Computed values

With r²SCAN+rVV10, we obtain for La3Ge7 (Cmmm, orthorhombic) (remark: doubtful: it includes the strain energy of another functional's geometry) an E_f of -0.57 eV atom⁻¹.

Calculations on PbTiO3 (R3m, rhombohedral) with AM05 yield an E_f of -2.39 eV atom⁻¹. As measured, PbTiO3 (macedonite, P4mm) has a formation enthalpy of -1198.7 kJ/mol (298.15 K).

Calculations on HgMg5Te6 (Cm) with SCAN (remark: doubtful: it includes the strain energy of another functional's geometry) yield an E_f of -0.85 eV atom⁻¹.

With r2SCAN, we obtain for siderite (FeCO3) (ferromagnetic) (remark: doubtful: it includes the strain energy of another functional's geometry) an E_f of -1.41 eV atom⁻¹. In the lab, FeCO3 (siderite, R-3c) shows a formation enthalpy of -177.3 kcal/mol.

Calculations on Pb3Ge13 (P3m1, trigonal) with PET-OMat-S (machine-learned potential) yield an E_f of 0.15 eV atom⁻¹.

With r2SCAN, we obtain for ordered HgS0.75Se0.25 (P3m1, trigonal) (remark: doubtful) an E_f of -0.20 eV atom⁻¹.

With SevenNet-0 (machine-learned potential), we obtain for ZrSi3O8 (Immm, orthorhombic) an E_f of -2.64 eV atom⁻¹.

Calculations on MnPtNi2 (C2/m) with MACE-MPA-0 (machine-learned potential) yield an E_f of -0.11 eV atom⁻¹.

Calculations on NbPtS4 (P2/m, monoclinic) with PBE+D3(BJ) yield an E_f of -0.65 eV atom⁻¹.

Calculations on AsNbO4 (P-1) with LDA (remark: doubtful: it includes the strain energy of another functional's geometry) yield an E_f of -2.38 eV atom⁻¹.

With PBEsol, we obtain for AlB2PAs2 (P3m1) an E_f of -0.09 eV atom⁻¹.

Calculations on Pb3Hf2SnO9 (P4mm, tetragonal) with PBEsol yield an E_f of -2.27 eV atom⁻¹.

With SevenNet-l3i5 (machine-learned potential), we obtain for HfCoPt6 (P4/mmm, tetragonal) an E_f of -0.59 eV atom⁻¹.

With PBEsol, we obtain for NiCo2Ge2 (P3m1, trigonal) (remark: doubtful: it includes the strain energy of another functional's geometry) an E_f of -0.21 eV atom⁻¹.

Calculations on Rb2InMnF6 (P-3m1, trigonal) with PBE+U yield an E_f of -2.72 eV atom⁻¹.

Calculations on InBP2 (P-3m1, trigonal) with r²SCAN+rVV10 yield an E_f of 0.30 eV atom⁻¹.

With r2SCAN, we obtain for YAl3O6 (R3, rhombohedral) (remark: doubtful: it includes the strain energy of another functional's geometry) an E_f of -3.43 eV atom⁻¹.

With PW91, we obtain for Al3NAs2 (I-4m2, tetragonal) an E_f of -0.52 eV atom⁻¹.

With r²SCAN+rVV10, we obtain for SnCdSeTe (Pm, monoclinic) an E_f of -0.42 eV atom⁻¹.

Calculations on RhCoAl2 (P4/mmm, tetragonal) with LDA (remark: doubtful: it includes the strain energy of another functional's geometry) yield an E_f of -0.82 eV atom⁻¹.

Calculations on Ba3Pb2O7 (I4/mmm) with LDA (remark: doubtful: it includes the strain energy of another functional's geometry) yield an E_f of -2.22 eV atom⁻¹.

With PBE, we obtain for TaP (P-6m2, hexagonal) an E_f of -0.95 eV atom⁻¹.

With PBE, we obtain for BaScIr6Si4 (P6/mmm) (remark: doubtful: it includes the strain energy of another functional's geometry) an E_f of -0.64 eV atom⁻¹.

Calculations on Hg2Sb2Te5 (P-3m1, trigonal) with rev-vdW-DF2 (remark: doubtful: it includes the strain energy of another functional's geometry) yield an E_f of -0.08 eV atom⁻¹.